Computed values

a learned potential, on a structure that the potential relaxed and DFT didn't run on Cs2La3YCl14 (space group Cmcm) finished: volume of the MLFF-optimized structure without DFT optimization = 28.83 Å3/atom, E_f (MLIP energy and geometry, not DFT-relaxed) = -2.658 eV/atom, ML-potential decomposition energy (negative if stable, structure relaxed by the potential and not by DFT) = 52 meV/atom
DFT (r2SCAN) run on Sc3As2 (space group No. 127) (remark: the magnetic order is undecided) finished: maximum local moment m_max = 0.19 μ_B, net magnetization = 0.10 T, Fermi-level spin polarization magnitude = 58 %, lowest energy among non-FM spin configurations, referenced to FM = 1 meV per magnetic atom
DFT (r2SCAN) run on Sr2Ag2InH4 (space group Immm) finished: V/N = 17.5 Å3/atom
r²SCAN+rVV10 run on CsNiBr3 (space group P63/mmc) finished: maximum local moment m_max = 1.50 μ_B, net magnetization = 0.00 T, lowest energy among non-FM spin configurations, referenced to FM = -110.6 meV per magnetic atom